First-principles data

Task: estimate the scalar-relativistic r2SCAN result for an isolated pair of neutral Na and S atoms (lowest electronic state found, relative to the separate atoms) (remark: not checked against measurements).
Answer: interaction potential at an internuclear distance of 1.5 Å 5.970 eV, interaction potential at an internuclear distance of 1.6 Å 3.412 eV, interaction potential at an internuclear distance of 1.8 Å 0.198 eV, interaction potential at an internuclear distance of 2 Å -1.396 eV and interaction potential at an internuclear distance of 2.2 Å -2.318 eV

Task: estimate the transition-state theory on rev-vdW-DF2//r2SCAN+rVV10 result for the reaction Ru(tmm)(CO)3 → C7H5O3Ru* + H* (by C-H scission; Ru(tmm)(CO)3 = tricarbonyl(trimethylenemethane)ruthenium) at a full inhibitor layer of 1,3-dimethylimidazol-2-ylidene (bound by IMe → C5H7N2* + ½ H2; 3.8 per nm²), less one molecule per cell, on bare Ru(0001) (1.57 nm² cell, gas at 10 Pa) (remark: not checked against measurements; from a constrained structure, not a true saddle; the top may be a constrained point on the way into the layer; with estimated vibrations).
Answer: Arrhenius activation energy referenced to the adsorbed state at 250 °C 0.93 eV, log10 of the surface reaction rate constant relative to the adsorbed state, k in s⁻¹, T = 250 °C 3.5, decadic logarithm of the reverse reaction rate constant, k in s⁻¹, at 250 °C 2.9 and log10 of the reactive sticking probability at 250 °C -8.4

Q: What does transition-state theory on optB88-vdW//r2SCAN+rVV10 give for the reaction O-H* + Ru(PhEt)(Et-chd) → O-Ru(PhEt)(Et-chd·H)* (Ru(PhEt)(Et-chd) = (1-ethyl-1,4-cyclohexadiene)(ethylbenzene)ruthenium) on a-Al2O3 with a surface OH coverage of 7.2 per nm² (lateral cell area 1.11 nm², under 10 Pa of gas) (remark: r2SCAN+rVV10 missed its lab check on sticking probabilities; a lower path may exist; crowded by its periodic images; one patch of a glass that a learned potential made; the slab has a lower form)?
A: The Arrhenius activation energy referenced to the adsorbed state at 250 °C is 1.46 eV, the log10 of the surface reaction rate constant relative to the adsorbed state, k in s⁻¹, T = 250 °C is -1.8, the decadic logarithm of the reverse reaction rate constant, k in s⁻¹, at 250 °C is 8.3 and the log10 of the forward turnover frequency in s⁻¹ at 250 °C, neglecting the reverse reaction is -3.7.

Task: estimate the HSE06//r2SCAN+rVV10 result for the removal of one surface atom as SiF2(g) on silicon (110) surface, fully hydrogen-terminated with one H per top Si atom, after adsorbing 4.8 HF per nm² (surface area of 1.25 nm² per cell) (remark: not checked against measurements; a rebuilt layer, which a real surface needn't reach; an upper bound).
Answer: energy cost of removal at the easiest site found, with any ligands abstracted from the surface 1.80 eV

Task: estimate the PBEsol on r2SCAN geometries result for the model's only Hf atom bonded to three O and two Ti in the monoclinic HfO2(001) in a stack of monoclinic HfO2(001) sandwiched between TiN(111) electrodes (remark: atoms' shifts narrowly missed their lab check; one small model of the interface; the shift's zero is unsure by a few tenths of an eV; the frozen core made Hf's shifts 21% too large in test molecules).
Answer: initial-state Hf 4f binding-energy shift (relative to the mean line 3 to 5.5 Å from the metal in the monoclinic HfO2(001)) -0.52 eV

Task: estimate the PBE0-D3(BJ)/SMD//B3LYP-D4 result for the aqueous cleavage of the Si-N bond of Si(NH2)2-NH in the ring Si(NH2)2NH(SiH2NH) (a cluster model of silicon nitride) by HF2⁻ (3 further explicit waters, etchant at 1 mol/L, associative path) (remark: this method missed its lab check; the change with temperature is unreliable; ωB97M-V's Si-N barriers are far below those from measured etch rates).
Answer: log10 of the per-bond transition state theory rate in s⁻¹ at 80 °C in 1 M etchant 5.1

Task: estimate the HSE06 result for Nb substituting for Mo in free-standing monolayer 2H-MoSe2 (remark: such sites, shapes and spins missed their lab check).
Answer: Nb–Se bond length to the nearest neighbor (q = -1) 2.56 Å and Bader charge of Nb for the defect in charge state -1 1.51 e

Task: estimate the ωB97M-V/SMD//B3LYP-D4 with 12 explicit outer waters plus a DLPNO-CCSD(T) correction found without them result for [CoF4(H2O)2]⁻ = [CoF4(OH)(H2O)]²⁻ + H⁺ (aqueous) (remark: the same calculation in ωB97M-V/SMD missed its lab check; the method's mean absolute error on like measurements is 1.9 log units).
Answer: acid dissociation constant (pKa) at 25 °C 8.0

Task: estimate the LAK ΔSCF on r2SCAN geometries result for an O atom (neighbours Ga at 1.87 Å (which has 4 O), Zn at 2.02 Å (4 O), Zn at 2.05 Å (4 O), Ga at 2.13 Å (4 O); 2.53 Å from the defect) at an O vacancy holding two H (charge 0; as two H on metals; the missing O was bonded to 2 In, 1 Ga and 1 Zn; nearest metals Ga at 1.7 Å, Zn at 2.1 Å, In at 2.5 Å, In at 2.8 Å and Ga at 2.9 Å) in low-density amorphous InGaZnO4 (5.53 g/cm³) (remark: not checked against measurements; a learned potential made the glass).
Answer: oxygen 1s core-level binding energy minus its mean value in the film without defects 0.12 eV

Q: What does r2SCAN+rVV10 give for platinum at the indium position in indium phosphide (remark: this charge state isn't settled)?
A: The nearest-neighbor Pt-P distance (charge state +2) is 2.32 Å, the Pt off-site displacement, q = +2 is 0.00 Å, the nearest-neighbor Pt-P distance (charge state -1) is 2.32 Å and the Pt off-site displacement, q = -1 is 0.03 Å.

Task: estimate the RPBE on r2SCAN+rVV10 geometries result for a wurtzite GaN(0001) film sandwiched between two Mo(110) electrodes under short-circuit boundary conditions (8 cation layers thick, bcc Mo strained to match the film, abrupt interfaces, single domain) (remark: the same calculation in r2SCAN+rVV10 missed its lab check; a band edge is near the Fermi level in r2SCAN+rVV10, so carriers may spill into the film; includes any change in the interface's bonding).
Answer: electron barrier change ΔΦn upon polarization switching (away from the electrode minus toward it) -1.08 eV

Task: estimate the r2SCAN+rVV10 result for the reaction Zn* + 2 HCl(g) + 2 THF(g) → Zn vacancy holding 2 H + ZnCl2(THF)2(g) at a top Zn atom (originally bonded to 3 O) on clean wurtzite ZnO(10-10) surface (surface area of 1.34 nm² per cell) (remark: not checked against measurements).
Answer: overall reaction energy per removed atom -2.83 eV

Q: What does HSE06 give for carbon at the fluorine position in trigonal yttrium oxyfluoride (μi = μi(pure element) for every species) (remark: not checked against measurements)?
A: The formation energy at the VBM for charge state -3 is 24.24 eV.

Task: estimate the transition-state theory on r2SCAN+rVV10 result for the reaction O-H* + MoO2Cl2 → O-MoO2Cl* + HCl at a full inhibitor layer of acetic acid (bound by AcOH + OH* → C2H3O2* + H2O; 0.7 per nm²) on SiOCH, modeled as methylated amorphous SiO2 with 2.8 Si-CH3 and 1.4 OH per nm² (lateral cell area 1.45 nm², under 10 Pa of gas) (remark: not checked against measurements; one patch of a glass that a learned potential made; the slab may have a lower form; with estimated vibrations).
Answer: log10 of the desorption rate constant of the gaseous product in s⁻¹ at 400 °C 12.9 and log10 of the reactive sticking probability at 400 °C -8.9

Q: What does LDA give for monolayer WS2 on monolayer MoS2 in the antiparallel AbA CbC configuration (sites lettered from the bottom, anions in capitals, strained to a common lattice, in an applied vertical field D/ε0, positive upward, atoms held fixed, steps are vacuum above minus below, without the applied field's own drop) (remark: not checked against measurements)?
A: The electrostatic potential jump at a displacement field of 2 V/nm is 2110.5 mV.

Task: estimate the PW6B95-D3(BJ)//ωB97X-D3(BJ) result for the reactant complex of the gas-phase ligand exchange Ni(tmeda)Cl2 + SiH2Cl2 → NiH(tmeda)Cl + SiHCl3 (triplet; tmeda: tetramethylethylenediamine) (remark: not checked against measurements).
Answer: ΔH_298 with respect to the isolated reactants -28.4 kJ/mol

Q: What does B3LYP-D4/C-PCM with no outer waters give for [TeO(OH)2(H2O)] in water (sawhorse structure, 2S + 1 = 1)?
A: The Te–O(oxido) bond length is 1.839 Å, the shortest tellurium–hydroxide bond length is 1.991 Å, the maximum Te–O bond length to a hydroxide ligand is 2.003 Å and the length of the Te–O(aqua) bond is 2.674 Å.

Q: What does r2SCAN-D4//ωB97X-D3(BJ) give for gaseous B(NMe3) (name: (trimethylamine)boron) (remark: not checked against measurements)?
A: The ionization energy without geometry relaxation is 5.65 eV and the adiabatic ionisation potential (AIP) is 5.45 eV.

Q: What does r2SCAN+rVV10 give for one Ca atom on free-standing monolayer h-BN with a divacancy (remark: not checked against measurements; leaving the opening costs more)?
A: The permeation barrier across the sheet, referenced to the landing site is 2.25 eV.

Task: estimate the r2SCAN result for the aluminum-hydrogen pair (Al(Ga)–H(i)) in gallium nitride (charge -1, Cs symmetry, local vibrational mode: the 3rd highest of 6).
Answer: fraction of the mode's kinetic energy localized on the defect's H atom 0.95 and inclination to the c axis of the motion of the hydrogen atom in the defect 7 °

Q: What does PBEsol give for Hf0.5Zr0.5O2 in the monoclinic P21/c phase, Nb substituting on 6.25% of cation sites and N on 3.12% of anion sites (fully relaxed, single Hf15Zr15Nb2O62N2 SQS) (remark: not checked against measurements)?
A: The energy above the polar orthorhombic phase (Pca2_1) is -63.4 meV per formula unit.

Task: estimate the harmonic transition-state theory on RPBE//rev-vdW-DF2 result for ScCl3* + H* → ScCl2* + HCl* on Al3Sc(111) (Al/Sc termination) (remark: no saddle, and the path may rise further).
Answer: log10 of the site-normalized forward rate constant in s⁻¹ at unit coverages, 200 °C -9.6, log10 of the site-normalized forward rate constant in s⁻¹ at unit coverages, 300 °C -5.3, log10 of the site-normalized forward rate constant in s⁻¹ at unit coverages, 400 °C -2.3 and log10 of the reverse rate constant in s⁻¹ at 300 °C, per site at unit coverages 12.9

Task: estimate the PBE0-D3(BJ)//ωB97X-D3(BJ) result for the gas-phase electron-impact dissociative ionization e + Ni(CO)3(PH3) → Ni(CO)2(PH3)⁺ + CO + 2e (remark: not checked against measurements; the double hybrid and the other functionals disagree).
Answer: thermochemical threshold Eth(0 K) 8.32 eV

Q: What does r2SCAN give for an O atom (bonded to 2 Ga and 1 Zn; to 2 Ga and 2 Zn without the defect; 2.59 Å from the defect) at an O vacancy holding two H (charge 0; as two H on metals; the missing O was bonded to 2 Ga and 1 Zn; nearest metals Ga at 1.8 Å, Zn at 1.9 Å, Ga at 2.2 Å, Zn at 3.2 Å and Ga at 3.2 Å) in amorphous gallium zinc oxide with an atomic Ga:Zn ratio of 1:1 (remark: not checked against measurements; a learned potential made the glass; with the core hole its sign may differ)?
A: The initial-state oxygen 1s core-electron binding energy minus its mean value in the film without defects is 0.04 eV and the O 1s binding energy shift without final-state effects, relative to the same atom in the absence of the defect is -0.77 eV.

Task: estimate the r2SCAN with semicore states result for an O atom (bonded to 3 In at 2.07 to 2.12 Å) in amorphous form of In2O3 (pristine structure from quench run 1) (remark: such values missed their lab check; a learned potential made the glass).
Answer: ¹⁷O quadrupolar coupling constant C_Q 5.55 MHz

Q: What does one-shot HSE06 on r2SCAN+rVV10 orbitals and geometries give for a free-standing (111) slab of monoclinic (P21/c) ZrO2 with 5 cation layers (NH3 uptake: 1 per 49 Å² per face) (remark: not checked against measurements; sensitive to the arrangement of H; the k-mesh can miss a band edge)?
A: The average ionization potential of the two surfaces is 6.78 eV, the average electron affinity (EA) of the top and bottom surfaces is 1.31 eV and the calculated band gap (counting any surface states) is 5.47 eV.

Task: estimate the r2SCAN + harmonic transition-state theory result for a regular O atom near the interface of amorphous Al2O3 on amorphous InGaZnO4 (3.9 Å into the amorphous InGaZnO4 from interface 2, total charge +1, reaction: O-H → H on another O, sought towards the channel's middle) (remark: one path at one site in one model; may include a change elsewhere in the stack; the products have a lower arrangement; only H's modes are counted, with one too many at the saddle; no tunnelling; not checked against measurements).
Answer: H/D KIE for the reverse step at 125 °C 2.1 and H/D KIE for the reverse step at 400 °C 1.5

Q: What does ωB97M-V/SMD//B3LYP-D4 with 12 explicit outer waters give for [Cu(C2H3O2)(H2O)5]⁺ = [Cu(C2H3O2)(OH)(H2O)3] + H2O + H⁺ (aqueous) (ligand, in any protonation state: acetate) (remark: this method missed its lab check; the method's mean absolute error on like measurements is 1.6 log units)?
A: The acid dissociation constant (pKa) at 25 °C is 7.2 and the ΔrG° at 25 °C is 41.1 kJ/mol.

Q: What does r2SCAN-D4//ωB97X-D3(BJ) give for gas-phase PtF2 fragmenting into PtF and atomic fluorine (remark: not checked against measurements)?
A: The bond dissociation energy at 0 K is 5.10 eV.

Q: What does r2SCAN give for heavily doped SiGe (F-43m) with 3.7% substitution of Si by In ([In] = 8.7×10²⁰ cm⁻³) (ordered-alloy model without spin-orbit coupling, periodic arrangement of neutral dopant atoms, undoped bulk r2SCAN cell dimensions) (remark: not checked against measurements)?
A: The energy of the L-point electron valley measured from the conduction-band edge, without doping is 0.421 eV and the doping-induced shift of the L valley relative to the conduction band edge is 0.006 eV.

Task: estimate the r2SCAN+rVV10 result for pyridine adsorbed on bare W(110) (coverage 0.88 per nm², intact) (remark: this method missed its lab check).
Answer: E_ads (negative for stable adsorption) -3.34 eV

Q: What does transition-state theory on optB88-vdW//r2SCAN+rVV10 give for the reaction [C6H17N2Si]* + Hf(NMe2)4 → NMe2* + [C6H17N2Si]Hf(NMe2)3* (Hf(NMe2)4 = tetrakis(dimethylamido)hafnium) at a full inhibitor layer of bis(dimethylamino)dimethylsilane (bound by SiMe2(NMe2)2 → SiC6H17N2* + ½ H2; 0.7 per nm²) on Co(0001) (clean surface) (lateral cell area 1.47 nm², under 10 Pa of gas) (remark: not checked against measurements; from a constrained structure, not a true saddle; with estimated vibrations)?
A: The log10 of the surface reaction rate constant relative to the adsorbed state, k in s⁻¹, T = 250 °C is -13.5.